DFT results

PBEsol (partly with r2SCAN force constants) + T-matrix and Boltzmann transport predicts that interstitial O in zinc-blende AlP (space group F-43m) (charge -2, no free-carrier scattering) (remark: the same calculation in r2SCAN missed its lab check on dopants that give free carriers; the defect's scattering is probably a little low) has a κL at 300 K with 1 × 10¹⁷ defects/cm³ of 82.5 W m⁻¹ K⁻¹, a κ_lat(300 K) at a defect concentration of 1×10¹⁸ cm⁻³ of 81.6 W m⁻¹ K⁻¹, a lattice thermal conductivity κl (300 K, 1e19 defects/cm³) of 73.3 W m⁻¹ K⁻¹, a 300 K lattice thermal conductivity at a defect density of 1E20 cm-3 of 43.3 W m⁻¹ K⁻¹ and a κph (T = 300 K, n_def = 1 × 10²¹ cm⁻³) of 16.5 W m⁻¹ K⁻¹. LAK ΔSCF on r2SCAN geometries predicts that an In atom (neighbours O at 2.16, 2.19, 2.19 and 2.29 Å; H at 1.72 Å; nearest metal Ga at 2.93 Å; 1.72 Å from the defect) at an O vacancy holding one H (charge -1; as H on metal; the missing O was bonded to 3 In; nearest metals In at 1.6 Å, In at 1.9 Å, In at 2.1 Å, Zn at 3.0 Å and Zn at 3.3 Å) in reduced-density amorphous InGaZnO₄ (ρ = 4.75 g cm⁻³) (remark: not checked against measurements; a learned potential made the glass; it may ionize in a larger cell; metals trap two of the electrons, and in HSE06 such forms are almost never as stable as charge +1; without the cell's charged background, about 0.2 eV higher per unit of positive charge) has an In 3d core-level shift (CLS) from the mean In binding energy in the pristine film of -0.40 eV. r2SCAN on HSE06 geometries gives Fe on the Hf site in monoclinic HfO₂ (space group No. 14) (charge +2, spin 3, about C1 symmetry, nucleus: O with 1 Fe at 2.21 Å and 2 Hf at 2.22 to 2.26 Å, 2.21 Å from the atom with the most spin) (remark: a lower, rearranged state exists) an e²qQ/h for ¹⁷O of -12.3 MHz and a Voronoi spin population of the atom of 0.893 electrons. RPBE//r2SCAN+rVV10 predicts that the reaction C2H5* + H* → C2H6(g) (recombinative desorption) at two neighbouring top atoms (Ga-C2H5 and Ga-H) on otherwise H-terminated GaN(0001) (75% H coverage of the top-layer atoms, lateral cell area 1.05 nm²) (remark: not checked against measurements) has an E_rxn to fully separated products of 1.18 eV, a reaction energy to the adsorbed products, before desorption of 1.49 eV and an energy of desorption of the gaseous product of -0.31 eV. LAK + Landauer transport predicts that the fcc Cu(111) / I4/mmm Al4Ca(100) junction (listed from the bottom up, matched at 26:3 surface cells, strained by up to 2%, each crystal's close-packed rows turned from the last one's by 8°) (remark: the same calculation in r2SCAN missed its lab check on sharp joins of pure metals; an idealized interface) has a RA product of 2.58 fΩ m², a mean electron reflection probability for incidence from the lower Cu of 79.3 %, a ⟨R⟩ from the top Al₄Ca side of 40.2 % and a conductance per area from the Landauer formula of 0.2313 ×10¹⁵ S/m². rev-vdW-DF2 gives subsurface O (interstitial) at stepped Ir(211) (7 O* per cell, areal density 9.6 nm⁻², weakest-binding one moved to its minimum-energy site in the first 2.15 Å under the surface, other O* staying adsorbed) (remark: this method missed its lab check on pure metals; metastable, as a structure with another adatom moved lies lower) an energy referenced to oxygen adsorbed on the surface of 1.80 eV. a collision-limit estimate on PBE0-D3(BJ) with Lindemann falloff predicts that the gas-phase reaction Al(CH3CH(CH2)CH3)2(N(CH3)2) → Al(CH3CH(CH2)CH3)(CH3CHCH2)(N(CH3)2) + CH3 (remark: not checked against measurements) has an upper-limit log10 k (k in s⁻¹) at 300 °C with 100 Pa of N₂ as bath gas of -9.9. HSE06 gives wurtzite AlN with Zn on 4.17% of the cation sites and Sn on 4.17% of the cation sites (stress-free, one quasi-random Al44Zn2Sn2N48 cell) (remark: the same calculation in r2SCAN+rVV10 missed its lab check) an ε∞ (E ⊥ c) of 4.27 and an ε∞,∥ of 4.46. r2SCAN+rVV10 predicts that a surface Mo atom (bonded to O and 10 Mo, and to N of the adsorbate; 1.1 Å below the adsorbate-free surface's top heavy atom; one of 2 alike) beside intact adsorbed NH2 on Mo(110), with half a layer of O in threefold hollows (2×1) (coverage 0.89 per nm²) has a bond length d(Mo-O) of 2.10 Å, a d_min(Mo–Mo) of 2.59 Å, a maximum Mo–Mo bond length of 3.23 Å and a substrate–adsorbate bond distance d(Mo–N) of 2.17 Å. CCSD(T)//ωB97X-D3(BJ) predicts that gaseous CHClI (name: chloroiodomethyl radical) has an adiabatic IE of 7.97 eV. ωB97M-V//ωB97X-D3(BJ) predicts that the gas-phase dissociative ionization e⁻ + 4-MeOC6H4NH2 → C6H6NO⁺ (SMILES Nc1ccc([O])cc1) + CH3 + 2 e⁻ (parent molecule: 4-methoxyaniline) has a 0 K thermochemical threshold energy of 9.46 eV. PBE0-D3(BJ)//ωB97X-D3(BJ) gives gaseous SiF4(NHMe2) (name: (dimethylamine)tetrafluorosilicon) (remark: not checked against measurements; the ion is at best metastable; a dipole-bound anion wouldn't show in this basis) an AEA to a weakly bound anionic complex of fragments of -0.46 eV. scalar-relativistic r2SCAN predicts that a pair of neutral Sr and Pb atoms in vacuum (lowest state found, a positive value means Pb is the positive end of the dipole) has a dipole at 0.8 Å internuclear separation of -5.64 D, a dipole at 0.9 Å internuclear separation of -5.72 D, a dipole at 1 Å internuclear separation of -6.19 D, a dipole at 1.1 Å internuclear separation of -6.82 D, a dipole at 1.2 Å internuclear separation of -7.40 D and a dipole at 1.3 Å internuclear separation of -7.83 D. PBEsol predicts that interstitial carbon in the asymmetric Σ75 52.2° grain boundary (3 4̄ 0)/(2 1̄1 10) of body-centred cubic tungsten (stability rank 96 (of 135 sites, from the most stable down) by ML interatomic potential, 0.66 solute atoms per nm² of area) (remark: not checked against measurements) has a solute energy relative to that at its most favourable site in bulk W (negative values indicate a segregation tendency) of -0.81 eV. PBEsol predicts that GaN in the flat-layer P6_3/mmc-type hexagonal structure (planarity imposed), 16.7% of cation sites occupied by Yb (cell and ions relaxed to zero stress, single Ga₄₀Yb₈N₄₈ SQS cell) (remark: not checked against measurements) has a lattice constant a of 3.416 Å and a cell length c of 4.693 Å. ωB97X-D3(BJ) predicts that the product complex for the gas-phase ligand-exchange reaction MoO₂I₂ + AlH₃ → MoH(O)₂I + AlH₂I (multiplicity = 1) has an entropy relative to the separated reactants at 298 K and 1 bar of -147.4 J/(mol K), a r(O–Al) for the extra bond linking the two reactants of 1.80 Å, a Mayer bond order of the additional O–Al bond between the two reactants of 0.77 and a net charge of the first reactant fragment from Hirshfeld population analysis of 0.01 e.